Co3Al4 [R-3m], (0001) surface | r2SCAN meta-GGA | specific surface energy 1.84 J/m2
cubic Mg3Al2(221) surface [P4_132, no. 213] | r2SCAN meta-GGA | specific surface energy 0.81 J/m2